DFT results

Q: What does MS2 give for HfSiC$_{2}$ in #186?
A: The electron effective mass m* is 0.52 m0.

Task: estimate the LDA result for NbCuO$_{3}$ in #167.
Answer: electron effective mass m* 0.50 m0

Task: estimate the PBE result for Na2GaAlO4 in P-3m1.
Answer: electron effective mass m* 0.28 m0

Q: What does LDA give for WMoS$_{2}$Se$_{2}$ in #187 (1/1 SL)?
A: The electron effective mass m* is 0.62 m0.